Computed values

compound, case, theory, mean Ru-O bond length [Å], mean Ru-C bond length [Å], shortest intermolecular O-H contact [Å], shortest intermolecular H-H contact [Å], shortest intermolecular C-H contact [Å]
solid Ru(C8H10)(acac)2 (C8H10 has SMILES C1=CC2C=CC1CC2), "molecular crystal, space group P21, 8 formula units per primitive cell", rev-vdW-DF2, 2.074, 2.185, 2.28, 2.05, 2.63